DFT results

1. tetragonal WPd4Pt4 in I4/mmm, tetragonal: r2SCAN elastic constant C11 351 GPa, elastic constant C12 148 GPa, elastic constant C13 205 GPa, elastic constant C33 319 GPa, elastic constant C44 108 GPa, elastic constant C66 50.0 GPa
2. FeCrF6 in R-3: r²SCAN+U elastic constant C11 79.4 GPa, elastic constant C12 -18.8 GPa, elastic constant C13 33.7 GPa, elastic constant C33 121 GPa, elastic constant C44 66.9 GPa, elastic constant C14 -31.1 GPa
3. orthorhombic Ca2PtIrN2 in Pmmm, orthorhombic: r2SCAN elastic constant C44 36.4 GPa, elastic constant C55 29.8 GPa, elastic constant C66 26.5 GPa
4. trigonal TiNb3Ga2C2 in P3m1, trigonal: r2SCAN elastic constant C11 319 GPa, elastic constant C12 104 GPa, elastic constant C13 120 GPa, elastic constant C33 295 GPa, elastic constant C44 131 GPa, elastic constant C14 4.0 GPa
5. hexagonal Ti6RuSi2 in P-62m, hexagonal: r2SCAN elastic constant C11 244 GPa, elastic constant C12 102 GPa, elastic constant C13 105 GPa, elastic constant C33 200 GPa, elastic constant C44 85.4 GPa
6. monoclinic Ti2Ni2Cu3 in C2/m, monoclinic: r2SCAN elastic constant C46 6.4 GPa
7. orthorhombic Na2SrMgBi2 in Pmc2_1, orthorhombic: r²SCAN+rVV10 elastic constant C44 15.3 GPa, elastic constant C55 21.9 GPa, elastic constant C66 6.9 GPa
8. tetragonal WPd2Cu in P4/mmm, tetragonal: r2SCAN elastic constant C11 389 GPa, elastic constant C12 98.8 GPa, elastic constant C13 175 GPa, elastic constant C33 264 GPa, elastic constant C44 121 GPa, elastic constant C66 58.1 GPa
9. C5H6Br2S5 in P-1: r²SCAN+rVV10 elastic constant C45 -1.0 GPa, elastic constant C46 -0.4 GPa, elastic constant C56 1.8 GPa
10. orthorhombic Y3IrPt2In2Sn in Amm2, orthorhombic: r2SCAN elastic constant C11 133 GPa, elastic constant C12 94.7 GPa, elastic constant C13 99.3 GPa, elastic constant C22 178 GPa, elastic constant C23 85.9 GPa, elastic constant C33 174 GPa
11. triclinic NaGdCl4 in P-1, triclinic: r²SCAN+rVV10 elastic constant C44 11.3 GPa, elastic constant C55 14.2 GPa, elastic constant C66 15.8 GPa, elastic constant C14 -0.2 GPa, elastic constant C15 -3.0 GPa, elastic constant C16 -9.7 GPa
12. La6IrGa2 in Amm2: r2SCAN elastic constant C44 15.1 GPa, elastic constant C55 20.0 GPa, elastic constant C66 22.1 GPa
13. Y6In5Sn in Immm: r2SCAN elastic constant C44 38.9 GPa, elastic constant C55 -0.3 GPa, elastic constant C66 39.6 GPa
14. monoclinic NiAu2F8 in P2_1/c, monoclinic: r²SCAN+U elastic constant C46 1.1 GPa
15. tetragonal Pt8Si in I4/mmm, tetragonal: r2SCAN elastic constant C11 353 GPa, elastic constant C12 202 GPa, elastic constant C13 248 GPa, elastic constant C33 299 GPa, elastic constant C44 77.5 GPa, elastic constant C66 21.4 GPa
16. triclinic CsSb2S4 in P-1, triclinic: r²SCAN+rVV10 elastic constant C45 -1.8 GPa, elastic constant C46 4.4 GPa, elastic constant C56 -1.0 GPa
17. orthorhombic Sm3Co3Ga in Cmcm, orthorhombic: r2SCAN elastic constant C44 24.1 GPa, elastic constant C55 16.6 GPa, elastic constant C66 23.4 GPa
18. monoclinic Tb3In5S12 in P2_1/m, monoclinic: r2SCAN elastic constant C44 13.4 GPa, elastic constant C55 30.4 GPa, elastic constant C66 31.0 GPa, elastic constant C15 -9.1 GPa, elastic constant C25 -6.1 GPa, elastic constant C35 -10.3 GPa
19. cubic YRh4In in F-43m, cubic: r2SCAN elastic constant C11 234 GPa, elastic constant C12 145 GPa, elastic constant C44 75.2 GPa
20. tetragonal Ca2Pt3AuGe4 in P-4m2, tetragonal: r2SCAN elastic constant C11 159 GPa, elastic constant C12 67.5 GPa, elastic constant C13 102 GPa, elastic constant C33 167 GPa, elastic constant C44 25.9 GPa, elastic constant C66 12.1 GPa
21. hexagonal Hf6RhAs2 in P-62m, hexagonal: r2SCAN elastic constant C11 247 GPa, elastic constant C12 102 GPa, elastic constant C13 96.5 GPa, elastic constant C33 229 GPa, elastic constant C44 99.6 GPa
22. monoclinic BiTaS4 in C2/m, monoclinic: r²SCAN+rVV10 elastic constant C11 41.3 GPa, elastic constant C12 10.2 GPa, elastic constant C13 32.3 GPa, elastic constant C22 125 GPa, elastic constant C23 28.2 GPa, elastic constant C33 94.3 GPa
23. monoclinic Y3FeSe in P2_1/m, monoclinic: r2SCAN elastic constant C44 25.0 GPa, elastic constant C55 28.2 GPa, elastic constant C66 41.2 GPa, elastic constant C15 20.7 GPa, elastic constant C25 -1.1 GPa, elastic constant C35 2.3 GPa
24. CaFe4(PO4)4 in P1: r²SCAN+U elastic constant C11 40.4 GPa, elastic constant C12 6.7 GPa, elastic constant C13 5.2 GPa, elastic constant C22 39.4 GPa, elastic constant C23 1.2 GPa, elastic constant C33 45.9 GPa